We ran vdW-DF3-opt1 on a (100)-oriented slab of CsAgBr2 (film thickness ~10 Å) and found that its EA is 3.40 eV.